Calculated properties

According to LDA, orthorhombic copper germanium selenide (remark: doubtful: it includes the strain energy of another functional's geometry) has a total-energy difference E − E(ordered Cc) of -1.482 meV atom⁻¹.

According to PBEsol, ScInAlN3 (P21, #4) (remark: doubtful: it includes the strain energy of another functional's geometry) has a total-energy difference E − E(ordered Cc) of 0.163 meV atom⁻¹.

At the HSE06 level, TaNb2P3 (C2, #5) (remark: doubtful: it includes the strain energy of another functional's geometry) shows a total-energy difference E − E(ordered Cc) of -0.077 meV atom⁻¹.

At the HSE06 level, Ga2AlSb3 (Cm, #8) (Cm order) (remark: doubtful: it includes the strain energy of another functional's geometry) shows a total-energy difference E − E(ordered Cc) of 0.194 meV atom⁻¹.

At the RPBE level, Cu2SnS3 (Cm) (Imm2 order) (remark: doubtful: it includes the strain energy of another functional's geometry) shows a total-energy difference E − E(ordered Cc) of -0.619 meV atom⁻¹.